| crystal | case | method | remark | result |
|---|---|---|---|---|
| transition state for inward diffusion of O at NiSi(111) with mixed Ni/Si termination | axes b < a < c, 1.3 O atoms/nm², between its most stable site on the surface and that up to 2.15 Å deep | rev-vdW-DF2 | the saddle leads to a state with a displaced host atom | maximum host-atom displacement 1.98 Å; host strain energy E_strain 2.88 eV |
| S absorbed interstitially just under the Al-terminated RuAl(100) surface | areal sulfur concentration 1.4 nm⁻², lowest-energy configuration with the atom in the first 2.15 Å below the surface | rev-vdW-DF2 | a host atom moved far off its site; metastable, as a structure with a displaced host atom lies over 1 eV lower | maximum host-atom displacement 1.42 Å; host strain energy E_strain 3.53 eV |
| TS for inward diffusion of N at W(110) | 1.8 N/nm², most stable surface site ↔ most stable subsurface site within the top 2.15 Å | rev-vdW-DF2 | - | maximum host-atom displacement 0.52 Å; host strain energy E_strain 1.58 eV |
| subsurface interstitial O under the Al/Ni-terminated NiAl(110) surface | 1.4 O atoms/nm², most stable site 2.15 to 4.3 Å deep | rev-vdW-DF2 | - | maximum host-atom displacement 0.50 Å; host strain energy E_strain 1.16 eV |
| transition state for inward diffusion of S at Al3Sc(111) with mixed Al/Sc termination | 1.1 S/nm², most stable subsurface site at depth ≤ 2.15 Å ↔ most stable site at depth 2.15–4.3 Å | rev-vdW-DF2 | the saddle leads to a state with a displaced host atom | maximum host-atom displacement 0.76 Å; host strain energy E_strain 2.09 eV |
| H absorbed interstitially just under the (100) surface of Ir | areal hydrogen concentration 1.7 nm⁻², lowest-energy configuration with the atom in the first 2.15 Å below the surface | rev-vdW-DF2 | the real surface reconstructs, unlike this one | maximum host-atom displacement 0.10 Å; host strain energy E_strain 0.20 eV |
| atomic O on the Rh(111) surface | the most weakly bound atom of an adsorbed layer of 10.6 O atoms/nm² (6 per cell), with the others left on the surface, most stable site | rev-vdW-DF2 | - | maximum host-atom displacement induced by all O atoms in the cell 0.24 Å; host-lattice strain energy per cell due to all O atoms 0.46 eV |
| H absorbed interstitially just under the (111) surface of Cu | areal hydrogen concentration 2.0 nm⁻², lowest-energy configuration with the atom in the first 2.15 Å below the surface | rev-vdW-DF2 | - | maximum host-atom displacement 0.08 Å; host strain energy E_strain 0.09 eV |
| interstitial hydrogen just below the Al/Rh-terminated (110) surface of RhAl | areal hydrogen concentration 1.3 nm⁻², lowest-energy configuration with the atom in the first 2.15 Å below the surface | rev-vdW-DF2 | - | maximum host-atom displacement 0.26 Å; host strain energy E_strain 0.29 eV |
| H absorbed interstitially just under the (111) surface of Al | H: 2.0 at./nm², strongest-binding site 2.15–4.3 Å deep | rev-vdW-DF2 | - | maximum host-atom displacement 0.16 Å; host strain energy E_strain 0.17 eV |
| subsurface interstitial H under the ferromagnetic Co(0001) surface | areal hydrogen concentration 2.1 nm⁻², lowest-energy configuration with the atom in the first 2.15 Å below the surface | rev-vdW-DF2 | - | maximum host-atom displacement 0.06 Å; host strain energy E_strain 0.09 eV |
| O absorbed interstitially just under the Si-terminated TaSi2(10-12) surface | least tightly bound of 5 adsorbed O per cell (4.9 per nm²), incorporated at its most favorable site up to 2.15 Å into the slab, with the others kept on the surface | rev-vdW-DF2 | - | maximum host-atom displacement induced by all O atoms in the cell 1.27 Å; host-lattice strain energy per cell due to all O atoms 3.69 eV |
| transition state of carbon in-diffusion at the silicon-terminated CoSi2(111) surface | 2.0 C/nm², most stable subsurface site at depth ≤ 2.58 Å ↔ most stable site at depth 2.58–5.16 Å | rev-vdW-DF2 | the saddle leads to a state with a displaced host atom | maximum host-atom displacement 0.59 Å; host strain energy E_strain 2.12 eV |
| the transition state for diffusion of H into the stepped Mo(321) surface | 1.8 H atoms/nm², between its most stable site on the surface and that up to 2.15 Å deep | rev-vdW-DF2 | - | maximum host-atom displacement 0.22 Å; host strain energy E_strain 0.33 eV |
| transition state for diffusion of N into the Si-terminated C54-TiSi2(111) surface | axes a < b < c, the most weakly bound atom of an adsorbed layer of 4.4 N atoms/nm² (3 per cell), with the others left on the surface, between its most stable site on the surface and that up to 2.15 Å deep | rev-vdW-DF2 | the clean surface is partly reconstructed | maximum host-atom displacement induced by all N atoms in the cell 0.62 Å; host-lattice strain energy per cell due to all N atoms 1.47 eV |
| TS for inward diffusion of C at Ru(10-10) | 1.4 C/nm², most stable subsurface site at depth ≤ 2.15 Å ↔ most stable site at depth 2.15–4.3 Å | rev-vdW-DF2 | - | maximum host-atom displacement 0.43 Å; host strain energy E_strain 2.02 eV |
| subsurface interstitial Si under the Al-terminated Al3Ta(110) surface | 1.4 Si atoms/nm², most stable site 2.15 to 5 Å deep | rev-vdW-DF2 | metastable, as a structure with a displaced host atom lies over 1 eV lower | maximum host-atom displacement 1.11 Å; host strain energy E_strain 3.62 eV |
| atomic H on the Si-terminated tetragonal MoSi2(112) surface | weakest-bound of 8 H_ads per cell (9.7 nm⁻²), lowest-energy site, the rest coadsorbed | rev-vdW-DF2 | - | maximum host-atom displacement induced by all H atoms in the cell 0.61 Å; host-lattice strain energy per cell due to all H atoms 0.40 eV |
| Si adsorbed on Al/Co-terminated CoAl(110) | lowest-energy site at a coverage of 1.5 Si/nm² | rev-vdW-DF2 | metastable, as a structure with a displaced host atom lies lower | maximum host-atom displacement 0.11 Å; host strain energy E_strain 0.14 eV |
| transition state for diffusion of N into the Si-terminated MnP-type RhSi(011) surface | axes b < a < c, 1.3 N atoms/nm², between its most stable site on the surface and that up to 2.15 Å deep | rev-vdW-DF2 | - | maximum host-atom displacement 0.48 Å; host strain energy E_strain 1.57 eV |
| interstitial hydrogen just below the Co/Si-terminated (100) surface of CoSi | H: 1.3 at./nm², strongest-binding site 2.15–4.3 Å deep | rev-vdW-DF2 | - | maximum host-atom displacement 0.09 Å; host strain energy E_strain 0.17 eV |
| transition state for diffusion of N into the Al-terminated θ-CuAl2(001) surface | 1.4 N/nm², most stable subsurface site at depth ≤ 2.15 Å ↔ most stable site at depth 2.15–5 Å | rev-vdW-DF2 | - | maximum host-atom displacement 0.49 Å; host strain energy E_strain 0.81 eV |
| TS for inward diffusion of O at Pd(100) | 1.6 O/nm², most stable subsurface site at depth ≤ 2.15 Å ↔ most stable site at depth 2.15–4.3 Å | rev-vdW-DF2 | - | maximum host-atom displacement 0.57 Å; host strain energy E_strain 1.36 eV |
| O absorbed interstitially just under the (110) surface of Nb | areal oxygen concentration 1.6 nm⁻², lowest-energy configuration with the atom in the first 2.15 Å below the surface | rev-vdW-DF2 | - | maximum host-atom displacement 0.63 Å; host strain energy E_strain 0.89 eV |